Calculated properties

Q: What does optB88-vdW give for a (101)-oriented surface of ZrMoN (space group P4/nmm, No. 129) (11.8 Å film)?
A: The work function φ is 3.58 eV.

Task: estimate the r²SCAN result for a (10-10)-oriented surface of Zr3PtNi2Zn3 (space group P-62m, No. 189) (6.0 Å film).
Answer: work function φ 3.61 eV